When W_Ti in rutile (titanium dioxide) (with the pure elements as reservoirs) is calculated with rev-vdW-DF2 with HSE06 band edges (remark: not checked against measurements), the formation energy with the Fermi level at midgap is 1.46 eV and the favoured charge state with the Fermi energy at the middle of the band gap is 2 e.
When Cu_Ge in germanium (Ge) (net spin 2 μB at charge -1 and 1 μB at charge -2) is calculated with HSE (remark: the spin is unsure; such energies were too low in their lab check), the classical (Franck-Condon) emission energy for radiative electron capture at charge -1 is 0.37 eV, the E_abs for electron photoemission to the conduction band from q = -2 (vertical) is 0.48 eV, the E_em^vert (h⁺ capture, initial q = -2) is 0.31 eV and the vertical photoionization energy for hole emission from charge state -1 is 0.42 eV.
When the gas-phase dissociative electron attachment e⁻ + InMe(OH2) → In(OH2)⁻ (as loosely held pieces) + CH3 is calculated with r²SCAN-D4//ωB97X-D3(BJ) (remark: not checked against measurements), the thermochemical threshold E_th(0 K) is 1.48 eV.
We ran HSE06 on r²SCAN geometries on the four-layer hexagonal inclusion on (111) in aluminum phosphide (AlP) (space group F4̄3m) (both faces together) (remark: not checked against measurements) and found that its fault energy per unit area is 40.8 mJ/m².
When a top Mg atom (originally bonded to 5 Cl) carrying 1 THF on (101̄4) facet of MgCl₂ (1.56 nm² cell) is calculated with r²SCAN+rVV10, the atoms-in-molecules (AIM) Bader charge of Mg is 1.75 e, the total ligand charge from Bader analysis is 0.00 e, the outward displacement of the Mg atom is 0.31 angstrom, the shortest magnesium–surface bond length is 2.44 angstrom and the N_b(Mg–surface), remaining is 5.
When the gas-phase dissociative electron attachment e⁻ + (SiMeCl2)2 → CH3SiCl2SiCl2CH2 + H⁻ (parent molecule: 1,1,2,2-tetrachloro-1,2-dimethyldisilane) is calculated with B2GP-PLYP-D3(BJ)//ωB97X-D3(BJ) (remark: not checked against measurements), the thermochemical threshold E_th(0 K) is 3.74 eV.
When Nᵢ in β-gallium(III) oxide (charge +1, spin 1, about Cs symmetry, nucleus: Ga with 4 O at 1.83 to 1.86 Å, 3.08 Å from the atom with the most spin) is calculated with DD-PBE0 on HSE06 geometries, the Voronoi spin population of the atom is 0.001 electrons.
We ran ωB97M-V//ωB97X-D3(BJ) on the polar dissociation of an isolated SiH₃O molecule to Si(O)H₂⁺ and H⁻ by electron impact (parent molecule: siloxy radical) (remark: not checked against measurements) and found that its thermochemical threshold E_th(0 K) is 10.95 eV.
We ran rev-vdW-DF2 on the reaction CH2NH* → CH2N* + H* on Si-terminated TiSi(210) (axes b < c < a) and found that its d(N–H) at the transition state for the bond being cleaved is 1.45 angstrom, its imaginary frequency of the transition state (magnitude, rigid slab) is 1243 cm-1, its transition-state net Bader charge of the adsorbate is -1.39 e and its ZPVE correction to the forward barrier height is -0.18 eV.
When triclinic tungsten(VI) oxide is calculated with rev-vdW-DF2 (remark: not checked against measurements; has imaginary modes), the free energy of formation at 200 °C from solid tungsten and O₂ gas at 1 bar, with harmonic phonons is -1.939 eV/atom, the free energy of formation at 300 °C from solid tungsten and O₂ gas at 1 bar, with harmonic phonons is -1.873 eV/atom and the free energy of formation at 400 °C from solid tungsten and O₂ gas at 1 bar, with harmonic phonons is -1.807 eV/atom.
When the reaction Al* + 3 F* + SiI4(g) → Al vacancy + AlF2I(g) + SiFI3(g) at a top Al atom (originally bonded to 4 F and 2 O) on a-AlOF (in a rebuilt form of the surface, 1.39 nm² cell) is calculated with RPBE//r²SCAN+rVV10 (remark: r2SCAN+rVV10 missed its lab check on which materials etch; one site of one small amorphous model), the overall reaction energy per removed atom is 2.83 eV.
We ran DLPNO-CCSD(T)/CBS//B3LYP-D4 plus ωB97M-V/SMD solvation on the formation of NH₃ and Ge(OH)₄ from H₂O and Ge(OH)₃(NH₂) in aqueous solution (undissociated molecules at 1 mol/L in pure water, no explicit solvent) (remark: checked against only a few measurements) and found that its free-energy change ΔG from reactants to products at 25 °C is -21.3 kJ mol⁻¹.
We ran LDA on wurtzite Ga₀.₇₅Sc₀.₂₅N doped with 8.33% In on the cation sites (stress-free, one quasi-random Ga32Sc12In4N48 cell, single domain) (remark: not checked against measurements) and found that its piezoelectric stress coefficient e33 is 1.58 C/m2, its piezoelectric stress coefficient e31 is -0.55 C/m2, its piezoelectric stress coefficient e15 is -0.31 C/m2 and its e31,f is -1.30 C/m2.
When an In atom (bonded to 5 O; 3.46 Å from the defect) at interstitial H (charge -1; as H on metal; nearest metals Zn at 1.7 Å, In at 1.9 Å, In at 2.9 Å, Zn at 3.1 Å and In at 3.5 Å) in amorphous In-Ga-Zn oxide (In:Ga:Zn = 5:1:3) is calculated with HSE06 on r²SCAN geometries (remark: such values missed their lab check, which had only other elements; a learned potential made the glass; usually not the lowest form at this charge; includes a lasting rearrangement of the glass), the QCC C_Q for In-115 is -206 MHz.
We ran transition-state theory on HSE06-D3(BJ)//r²SCAN+rVV10 on the reaction O-H* + HfCp(NMe2)3 → O-Hf(C5H5)(NMe2)2* + HNMe2 (HfCp(NMe2)3 = (cyclopentadienyl)tris(dimethylamido)hafnium) at a full inhibitor layer of bis(dimethylamino)dimethylsilane (bound by SiMe2(NMe2)2 + H* → SiC4H12N* + C2H7N; 1.7 per nm²) on a-HfO₂ with an OH site density of 6.7 sites/nm² (1.19 nm² cell, gas at 10 Pa) (remark: not checked against measurements; a product has no bond to the surface, and might desorb; a surface atom is drawn up, over an unknown barrier; one patch of a glass that a learned potential made; with estimated vibrations) and found that its lg(r_net / s⁻¹) per site, competing pathways excluded, T = 150 °C is -20.5, its lg(r_net / s⁻¹) per site, competing pathways excluded, T = 250 °C is -17.9 and its lg(r_net / s⁻¹) per site, competing pathways excluded, T = 350 °C is -16.2.
We ran transition-state theory on HSE06-D3(BJ)//r²SCAN+rVV10 on the reaction [C4H4N]* + MoO2Cl2 → Cl* + [C4H4N]MoO2Cl at a full inhibitor layer of pyrrole (bound by pyrrole + OH* → C4H4N* + H2O; 2.7 per nm²) on a-Al₂O₃ with an OH site density of 7.2 sites/nm² (1.11 nm² cell, gas at 10 Pa) (remark: not checked against measurements; one patch of a glass that a learned potential made; the slab has a lower form; with estimated vibrations) and found that its lg(r_net / s⁻¹) per site, competing pathways excluded, T = 250 °C is -4.0, its lg(r_net / s⁻¹) per site, competing pathways excluded, T = 400 °C is -3.4 and its lg(r_net / s⁻¹) per site, competing pathways excluded, T = 550 °C is -3.0.
When cubic zinc-blende AlN with 16.7% of the cations substituted by Mg and 16.7% by Ti (stress-free, one quasi-random Al32Mg8Ti8N48 cell) is calculated with r²SCAN+rVV10, the effective coordination number (ECN) of N is 3.9 and the average bond length l_av of N is 1.918 angstrom.
We ran scalar-relativistic r²SCAN on a free pair of neutral nitrogen and arsenic atoms (lowest electronic state found, classical scattering by the repulsive part of the potential, by centre-of-mass energy) (remark: not checked against measurements) and found that its transport cross-section σ_tr at E = 100 eV is 2.40 Å², its transport cross-section σ_tr at E = 300 eV is 1.36 Å², its transport cross-section σ_tr at E = 1000 eV is 0.628 Å² and its transport cross-section σ_tr at E = 3000 eV is 0.275 Å².
When silicon atoms randomly occupying niobium lattice sites in niobium disilicide (NbSi₂) (space group P6₂22) (12.2 per 100 lattice sites, or 37% of the Nb sites, atoms at rest, averaged over directions) is calculated with PBEsol + Kubo-Greenwood (remark: not checked against measurements; the lattice partly rebuilt itself on relaxing), the ρ_res is 180 uOhm cm and the ratio of residual resistivity ρ_0 to defect content is 15 μΩ cm per % of sites.
We ran r²SCAN on Ta-substituted SnO₂ (P42/mnm, 3.12% of the Sn sublattice, dopant concentration 8.6×10²⁰ cm⁻³) (periodic array of neutral dopants, at the undoped r2SCAN lattice, no spin-orbit coupling) (remark: the same calculation in HSE06 missed its lab check) and found that its optical effective mass along the c axis (undoped host, rigid bands, same electron concentration) is 0.332 m₀ and its optical effective mass perpendicular to the c axis (undoped host, rigid bands, same electron concentration) is 0.405 m₀.
We ran r²SCAN on a Ga atom (bonded to 5 O; 3.71 Å from the defect) at an O vacancy holding two H (charge +2; as one H on metal and a hydroxyl; the missing O was bonded to 3 In; nearest metals In at 1.8 Å, In at 2.5 Å, In at 2.7 Å, Zn at 3.3 Å and In at 3.5 Å) in amorphous In-Ga-Zn-O (In:Ga:Zn = 3:1:1) (remark: not checked against measurements; a learned potential made the glass; without the cell's charged background, about 0.2 eV higher per unit of positive charge; with the core hole its sign may differ) and found that its initial-state Ga 1s binding energy relative to the average for gallium in the defect-free film is -0.41 eV and its initial-state Ga 1s core-level binding energy shift relative to the same atom in the defect-free structure is -0.17 eV.
We ran r²SCAN on the Σ13 (320)[001] symmetric tilt grain boundary in bcc Ta (remark: this method missed its lab check) and found that its GBE is 1.253 J m⁻² and its excess volume per unit area is 0.18 angstrom.
When the reaction Al(N(CH3)2)3Br* → Al(N(CH3)2)2Br* + N(CH3)2* on Al-terminated γ-TiAl(110) is calculated with rev-vdW-DF2 (remark: this method missed its lab check), the transition-state energy relative to the adsorbed reactant is 0.58 eV.
When Y_Ti in cubic STO (space group Pm3̄m) is calculated with DD-RSH-CAM (remark: a lower state may be missing; this method missed its lab check on levels), the emission linewidth at 300 K for electron capture by the 0 charge state is 0.75 eV.
When the gas-phase reaction InMe2(StBu) → InMe2(SH) + Me2C=CH2 is calculated with transition-state theory on r²SCAN-D4//PBE0-D3(BJ) (remark: not checked against measurements), the log10[k∞(200 °C)/s⁻¹] is -7.9, the log10[k∞(300 °C)/s⁻¹] is -3.9 and the log10[k∞(400 °C)/s⁻¹] is -1.1.
We ran r²SCAN+rVV10 on the reaction O-[C6H15Si]* + MoO2Cl2 → O-MoOCl2(O[C6H15Si])* at a full inhibitor layer of butyl(dimethylamino)dimethylsilane (bound by SiMe2(nBu)(NMe2) + H* → SiC6H15* + C2H7N; 2.1 per nm²), less one molecule per cell, on a-SiO₂ with an OH site density of 4.1 sites/nm² (1.45 nm² cell) (remark: not checked against measurements; an unconfirmed saddle; one patch of a glass that a learned potential made; the slab has a lower form) and found that its ΔE_TS (vs. separated reactants) is 0.83 eV and its activation energy E_a referenced to the adsorbed state is 1.51 eV.
When the dissociation of adsorbed AlH₂F into adsorbed AlH₂ and F on the Al/Ir-terminated IrAl(110) surface is calculated with optB88-vdW//rev-vdW-DF2 (remark: this method puts whole depositions too far uphill; a bond is so stretched that an adsorbate may be little more than its pieces), the ΔE of reaction with adsorbates at infinite separation is 1.24 eV.
We ran r²SCAN+rVV10 on a surface W atom (bonded to 10 W, and to C of the adsorbate; level with the adsorbate-free surface's top heavy atom) beside the adsorbed product of the step SiMe3* → SiMe2* + Me* (earlier: SiMe3(NMe2) dissociates at its bond to NMe2) on bare W(110) surface (coverage 0.88 per nm²) (remark: the product may have lower forms) and found that its smallest bonded W–W distance is 2.67 angstrom, its d_max(W–W) is 3.20 angstrom and its bond length between surface W and adsorbate C is 2.25 angstrom.
When CCHC adsorbed on Ir(211) is calculated with optB88-vdW//rev-vdW-DF2 (remark: the same calculation in rev-vdW-DF2 missed its lab check), the E_f (vs. CH₄(g), H₂(g)) is 3.37 eV.
We ran LC-ωPBE-D3(BJ)/SMD//B3LYP-D4 with no outer waters on the aqueous conversion of [NbOCl(OH)4]²⁻ (distorted octahedral, singlet) to [NbO2Cl(OH)2]²⁻ (trigonal bipyramidal, singlet) (balanced by liquid water) (remark: not checked against measurements) and found that its standard ΔG at 25 °C is 9.6 kJ mol⁻¹.
When the first intermediate in the aqueous cleavage of the Si-Si bond of Si(SiH3)2(OH)-SiH3 (a cluster model of silicon) by F⁻ (1 further explicit water, etchant at 1 mol/L, associative path; at this point: adduct) is calculated with ωB97M-V/SMD//B3LYP-D4, the Si–Si(leaving group) Wiberg bond index is 0.95, the IAO atomic charge at the Si centre is 0.55 e, the q_IAO(leaving Si) is 0.37 e and the Si-F Wiberg bond order (new bond) is 0.14.
We ran ωB97X-D3(BJ) on gaseous AsOF⁺ (doublet, cation of: fluorooxoarsenic) and found that its As Hirshfeld charge is 1.01 e, its O Hirshfeld charge is 0.04 e, its F Hirshfeld charge is -0.05 e, its unpaired spin population on arsenic from Hirshfeld analysis is 0.03, its unpaired spin population on oxygen from Hirshfeld analysis is 0.93 and its unpaired spin population on fluorine from Hirshfeld analysis is 0.04.